DFT results

Within PBEsol ΔSCF on r2SCAN+rVV10 geometries, a surface Zn atom (bonded to 3 O, and to O of the adsorbate; 1.4 Å below the adsorbate-free surface's top heavy atom; one of 2 alike) beside the adsorbed product of the step OH* + HCOOH → O2CH* + H2O on ZnO(0001) (wurtzite, hydroxylated, 5.6 bridging OH/nm²) (adsorbed at an areal density of 0.92/nm²) (remark: the slab has an unscreened polarization field; the slab's own field lowers the top's lines by roughly 0.2 eV against the substrate's; the product may have lower forms) is found to have a XPS chemical shift of Zn 2p3/2 from the substrate component of 0.17 eV.